Q: What does DFT (PBEsol) give for the Ar-doped Σ3(110) twist grain boundary in bcc molybdenum (solute coverage of one atom per 0.84 nm²) (remark: the same calculation in r2SCAN missed its lab check)?
A: The solute segregation energy to the lowest-energy site from a substitutional site in bulk Mo (negative if bound) is -0.48 eV.